Simulation summary

HfTiO4 (space group P2/c), N on O's site, site 4g at 0.25 0.44 0.99 by r2SCAN with HSE06 band edges (remark: further charges may be stable) → luminescence band width at 300 K for capture of an electron by the defect with charge 0 0.68 eV
hexagonal HfBaSi3O9 (space group P-6c2, No. 188), Ba monovacancy, growth conditions giving the lowest defect formation energy by r2SCAN with HSE06 band edges (remark: further charges may be stable) → defect formation energy at the valence band maximum (q = -1) 5.60 eV, defect formation energy at the valence band maximum (q = -2) 7.41 eV
tetragonal CrGeWO6(110) slab (space group P42nm, No. 102), top layer O (out of 3 O), then 2 O (out of 3 O) and Cr2Ge2W2O6, from the bulk band edges by r2SCAN+U → valence band maximum below the vacuum level 7.11 eV
tetragonal Ta2La2BaN6(101) slab (space group I4/mmm, No. 139), top layer a half layer of Ba, then N by r²SCAN → surface energy 1.13 J m⁻²
orthorhombic ordered Ga0.5Al0.5N (space group Pmc21, No. 26), Ga monovacancy by r2SCAN with HSE06 band edges → 0–0 transition energy for electron capture starting from charge state -2 1.32 eV, d_FC (electron capture, initial charge state -2) 0.53 eV, mean energy of the phonons coupled to electron capture by a center of charge -2 73 meV, S (Huang–Rhys, lower bound) for e⁻ capture at q = -2 7.2, classical nonradiative multiphonon (NMP) barrier for electron capture in charge state -2 0.29 eV, emission maximum assuming radiative electron capture by a center of charge -2 0.79 eV
YSbS3 (space group P21/m), Mg on Y's site, in the growth that favours it most by r2SCAN+rVV10 with HSE06 band edges → formation energy (E_F = E_g/2) 0.44 eV
trigonal Ta4Ba5O15 (space group P-3m1, No. 164), Mo-on-Ta substitution, on the 2c site with fractional coordinates (0, 0, 0.31) by r2SCAN with HSE06 band edges → zero-phonon line for hole capture in charge state 0 3.54 eV, relaxation energy E_rel (hole capture, initial charge 0) 0.95 eV, mean phonon energy E_ph for capture of a hole by the 0 charge state 80 meV, lower bound on the Huang–Rhys factor S for hole capture in charge state 0 11.8, classical barrier for nonradiative hole capture in charge state 0 1.78 eV, emission peak energy for radiative hole capture in charge state 0 2.60 eV
full-Heusler GaVRu2(100) slab, top layer a half layer of Ru, then VGa by r²SCAN → outward relaxation of surface Ru atoms relative to the slab center -0.25 Å
tetragonal In5ZnLa(001) slab (space group P4/mmm, No. 123), top layer LaIn, then 2 In by r²SCAN → work function φ 2.66 eV
Na3Tm2InSe6 (space group C2/m), Na on Tm's site by r2SCAN+rVV10 with HSE06 band edges → 0–0 transition energy for electron capture starting from charge state -1 1.50 eV
cubic Bi4Cu3La3 (space group I-43d, No. 220), La on the Cu site by r2SCAN+rVV10 with HSE06 band edges (remark: further charges may be stable) → number of unpaired electrons (q = +2) 0.00, number of unpaired electrons (q = +1) 1
B2 AuY(100) slab, top layer a half layer of Au, then Y by r²SCAN → work function φ 4.10 eV
rhombohedral VAlF6 (space group R-3, No. 148) by r2SCAN+U → first-neighbor distance r(Al–F) 1.80 Å, first-neighbor distance r(V–F) 1.94 Å
bixbyite Y2O3, F–Hf defect pair (F_O–Hf_Y) by HSE06 → metastable ε(2+/+) − E_v 4.69 eV, metastable E_c − ε(2+/+) 0.97 eV, metastable ε(+/0) − E_v 4.62 eV, metastable E_c − ε(+/0) 1.04 eV
orthorhombic AlY3O6 (space group Cmc21, No. 36), interstitial H atom by DD-RSH-CAM → ε(+/-) − E_v 4.69 eV, E_c − ε(+/-) 2.82 eV
Mg2CdZn2Te5 (space group I-4m2), Li on Cd's site by r2SCAN+rVV10 with HSE06 band edges (remark: further charges may be stable) → number of unpaired electrons (q = 0) 1, number of unpaired electrons (q = -1) 0.00
monoclinic ScTl3S3 (space group P21/m, No. 11) by r2SCAN+rVV10 → calculated minimum direct energy gap 1.74 eV, calculated band gap in the presence of spin-orbit coupling 0.79 eV
CuAu-type In0.5Ga0.5As, S–vacancy defect pair (S_As–V_As), ordered alloy by r²SCAN → binding energy of the complex (S_As^{+} + V_As^{+} -> (S_As-V_As)^{2+}, positive = bound) -0.06 eV
Bi0.75Sb1.25Se3 (space group Pnma, No. 62), randomly mixed alloy by r2SCAN+rVV10 → formation energy from the elements -0.34 eV per atom
Cu2Zn0.5Fe0.5GeS4 (space group I-42m), random alloy by r²SCAN → alloy mixing energy E_mix -0.3 meV atom⁻¹, ΔH_mix/[x(1 − x)] -0.009 eV per shared site, total spin moment per atom 0.00 μB/atom, mass density 4.37 g cm⁻³, deviation from Vegard's law, (V − V_Vegard)/V_Vegard -0.1 %
Ba3InSe4Br (space group I4/mcm), F on Se's site, in the growth that favours it most by r2SCAN+rVV10 with HSE06 band edges (remark: further charges may be stable) → defect formation energy at the valence band maximum (q = +1) -0.22 eV, defect formation energy at the valence band maximum (q = 0) 1.71 eV, defect formation energy at the valence band maximum (q = -1) 3.48 eV
Ba2La3Si3O12F (space group P63/m), (10-11) surface, ending in half a plane of O over half a plane of La, O, half a plane of O and Si by r²SCAN → outward relaxation of surface O atoms relative to the slab center -0.16 Å
monoclinic As2Se3 (space group C2/m, No. 12), Se on the As site, crystallographic site 4i, (x, y, z) = (0.12, 0, 0.43) by r2SCAN+rVV10 with HSE06 band edges → ε(+/0) − E_v 0.40 eV, E_c − ε(+/0) 0.66 eV, ε(0/-) − E_v 0.69 eV, E_c − ε(0/-) 0.37 eV
Ca2SbF (space group Cmce), (110) surface, ending in F over Ca by r2SCAN+rVV10 → calculated band gap at the surface 0.78 eV
tetragonal ordered Mg0.5Cd0.5SiP2 (space group I-4, No. 82), Li-on-Cd substitution by r2SCAN with HSE06 band edges (remark: further charges may be stable) → ε(0/-) − E_v 0.30 eV, E_c − ε(0/-) 1.82 eV
hexagonal Al5C3N (space group P63/mmc, No. 194), neutral N monovacancy, N-rich by r²SCAN → formation energy 5.01 eV
NaCl-type RhH(100) slab, top layer RhH, then RhH by r²SCAN → work function φ 4.94 eV
stannite CdCu2SiTe4 (space group I-42m, No. 121), Cu monovacancy by DD-RSH-CAM → ε(0/-) − E_v 0.04 eV, E_c − ε(0/-) 1.47 eV
baddeleyite (ZrO2), Si–Y defect pair (Si_Zr–Y_Zr) by r²SCAN → ε(0/-) − E_v 0.33 eV
monoclinic SrSiN2 (space group P21/c, No. 14), Fe-on-Sr substitution by r2SCAN with HSE06 band edges → number of unpaired electrons (q = +1) 5, number of unpaired electrons (q = 0) 4, number of unpaired electrons (q = -1) 3, number of unpaired electrons (q = -3) 1
LiSr4B3N6 (space group Im-3m), (211) surface, ending in half a plane of N over half a plane of Sr2B2, N, half a plane of N and LiSr2B by r²SCAN → calculated band gap at the surface 2.23 eV
Ba2HfO4 (space group I4/mmm), F on O's site, site 4e at 0 0 0.16, in the growth that favours it most by r2SCAN with HSE06 band edges → defect formation energy at the valence band maximum (q = +1) -3.53 eV, defect formation energy at the valence band maximum (q = 0) 1.32 eV